## AgAu2In (Cmc21)
HSE06 results
remark: without LO-TO splitting
ω_max(Γ): 152 1/cm

## NiAgAs (F-43m)
optB88-vdW results
elastic stiffness constant C44: 0.98 GPa
Poisson's ratio (Hill): 0.473
longitudinal sound speed in the polycrystalline material: 3.773 km s⁻¹
transverse wave speed cT in a polycrystalline solid: 0.852 km s⁻¹
ΘD (elastic): 112.6 K

## RbMnVF6 (P312), lattice fixed to that of KMnVF6
PBEsol+DMFT results
largest long-lived d-shell local moment in the paramagnetic state: 4.909 Bohr magnetons
maximum equal-time d-shell moment: 4.918 Bohr magnetons

## BaIrGa2 (R-3m)
PBEsol results
heat of formation: -0.5 eV/atom